First-principles data

a-SiO2 (4.1 OH/nm²), reaction O-H* + HfI4 → O-HfI3* + HI at a full inhibitor layer of trimethoxy(propyl)silane (bound by Si(nPr)(OMe)3 + H* → SiC5H13O2* + CH4O; 2.8 per nm²), less one molecule per cell,, 1.45 nm² slab cell, gas phase at 10 Pa | transition-state theory on optB88-vdW//r2SCAN+rVV10 (remark: not checked against measurements; one patch of a glass that a learned potential made; the slab has a lower form; with estimated vibrations) | Arrhenius activation energy of the reaction from the adsorbed state at 250 °C: 0.59 eV | log10 of the forward rate constant from the adsorbed state (s⁻¹) at 250 °C: 7.5 | log10 of the backward rate constant (s⁻¹) at 250 °C: 8.8 | base-10 logarithm of the product desorption rate constant in s⁻¹ at 250 °C: 12.2 | log10 of the reaction probability at 250 °C: 0.0